According to DFT-PBEsol, MgZn2Te3 (space group #164) has a minimum optical phonon frequency ω_min at the Γ point (imaginary modes negative) of -35.66 cm^-1.

According to GFN1-xTB (tight binding), GeSi6C (space group #156) (+1.5% (0001) biaxial strain, out-of-plane dimension fixed) has a minimum optical phonon frequency ω_min at the Γ point (imaginary modes negative) of 31.25 cm^-1.

According to PET-MAD-S 1.6 (machine-learned potential), BaAuIn (space group #187) has a bulk modulus B0 of 41 GPa.

At the hybrid DFT (HSE06) level, YWN3 (space group #161) (P = 2.5 GPa) shows a calculated energy gap of 2.50 eV.

According to DFT-PBEsol, TiIrRhSn (space group I-4m2) has a volume of 15.4 Å^3/atom.

At the N12-SX level, A15 tungsten (remark: doubtful) shows a density of states N(E) averaged over approximately EF ± 0.2 eV of 0.168 states/eV per atom.

At the Stillinger-Weber (force field) level, ordered ZnSe0.2Te0.8 (space group #44) shows a bulk modulus B0 of 61 GPa.

At the SevenNet-0 (machine-learned potential) level, Li2NbSbO6 (space group #148) shows a bulk modulus B0 of 128 GPa.

According to DFT-PBEsol, HfTaZn (space group #46) has a longitudinal wave velocity of the polycrystalline aggregate of 4.221 km/s, a polycrystalline transverse sound velocity of 2.215 km/s and a ΘD (elastic) of 284.9 K.

At the DFT-PBEsol level, WRuCu2 (space group Amm2) shows a minimum optical phonon frequency ω_min at the Γ point (imaginary modes negative) of 85.61 cm^-1, an e-ph coupling constant of 0.448 and a mean free path le of conduction electrons at 300 K of 3.603 nm.

At the DFT (r2SCAN) level, In2Al2NSb3 (space group #156) shows a density of states N(E) averaged over approximately EF ± 0.2 eV of 0.137 states/eV per atom.

At the HSEsol level, PdCu4Sn (space group #216) shows a minimum optical phonon frequency ω_min at the Γ point (imaginary modes negative) of 54.36 cm^-1.

According to LDA+SOC, IrRuPt2O8 (space group #71) has a density of states N(E) averaged over approximately EF ± 0.4 eV of 0.531 states/eV per atom, a largest single-site spin moment (m_max) of 0.088 μB and a maximum absolute local orbital moment of 0.017 μB.

At the r2SCAN50 level, YCuOS (space group R-3m) shows a volume of 15.4 Å^3/atom.

At the hybrid DFT (HSE06) level, AgAuCaGeTe4 (space group #82) shows a calculated minimum direct energy gap of 0.872 eV and a hole eff. mass (directional harmonic avg.) of 0.333 m_0.

At the DFT-PBEsol level, CdZn4SeTe4 (space group R3m) shows a minimum optical phonon frequency ω_min at the Γ point (imaginary modes negative) of 25.65 cm^-1.

At the OFR2 level, TiNi4Al5 (space group #123) shows a density of states N(E) averaged over approximately EF ± 0.2 eV of 0.492 states/eV per atom.

According to DFT-PBEsol, ordered Ba0.75Sr0.25 (space group #25) has a density of states N(E) averaged over approximately EF ± 0.2 eV of 1.550 states/eV per atom, a Fermi-surface average of vF of 2.099 10⁵ m/s, an intraband plasma frequency ωp (isotropic average) of 1.892 eV and a direction-averaged ρλ of 35.16 10⁻¹⁶ Ω m².

According to DD-r2SCANH, Rb2SeSO5 (space group P1) has a calculated energy gap of 7.84 eV.

According to DFT (r2SCAN), MgPdTe (space group F-43m) has a density of states N(E) averaged over approximately EF ± 0.2 eV of 0.044 states/eV per atom.

At the r2SCAN+D4 level, Ga4P2AsSb (space group #115) (remark: doubtful: it includes the strain energy of another functional's geometry) shows a formation energy per atom of -0.37 eV per atom.

According to MS0, TaNi6Cd (space group P4/mmm) (remark: doubtful: it includes the strain energy of another functional's geometry) has a formation energy per atom of -0.11 eV per atom.

According to DFT-PBEsol, Sc4As3S (space group Cmmm) (+1% biaxial strain in the (001) plane) has a minimum optical phonon frequency ω_min at the Γ point (imaginary modes negative) of 111.3 cm^-1.

According to DFT (LDA), TiNi6Si4 (space group #187) has a formation energy per atom of -0.69 eV per atom.